HISS gives N-on-O substitutional defect near the amorphous Al2O3/amorphous InGaZn4O7 heterointerface (2.3 Å into the amorphous Al2O3 from interface 1, at a site bonded to 4 Al) (remark: one site in one model; the same calculation in HSE06 missed its lab check) a 0/-1 CTL referenced to the VBM of amorphous InGaZn4O7 of 2.32 eV.
HISS gives C_O with added H near the a-HfO2/a-InGaZn4O7 interface (0.2 Å into the amorphous HfO2 from interface 1) (remark: one site in one model; one charge is only metastable; the glass itself may hold the carrier; the passivant doesn't stay bonded at the defect; includes a wider rearrangement of the stack; its depth differs with its charge; the same calculation in HSE06 missed its lab check) a +1/-1 CTL referenced to the VBM of amorphous InGaZn4O7 of 3.61 eV.